Simulation summary

Q: What does HSE06 give for a Ga vacancy near the interface of Al2O3 on GaN(0001) (6.1 Å into the GaN from interface 1, the Ga face, (0001), of GaN against Al2O3, at a site bonded to 4 N) (remark: one site in one model; a metastable level; the defect moves or rebonds away from this site; this method missed its lab check)?
A: The +3/+2 CTL relative to the GaN VBM is 0.93 eV, the EC − Et (+3/+2, GaN) is 2.28 eV, the +3/+2 CTL referenced to the VBM of amorphous Al₂O₃ is 1.30 eV and the CTL (+3/+2) depth below the a-Al₂O₃ CBM is 4.14 eV.

Task: estimate the HSE06 result for near-interface V_O, SiO₂ on the polar faces of GaN (4.4 Å deep in a-SiO₂ on Ga-face GaN (0001), interface 1, 2 Si neighbours) (remark: one site in one model; a metastable level; a nearby site is lower; a lower state of another sort isn't counted; this method missed its lab check).
Answer: +1/0 CTL relative to the GaN VBM 1.31 eV, EC − Et (+1/0, GaN) 1.90 eV, +1/0 CTL referenced to the VBM of amorphous SiO₂ 2.37 eV and CTL (+1/0) depth below the a-SiO₂ CBM 5.11 eV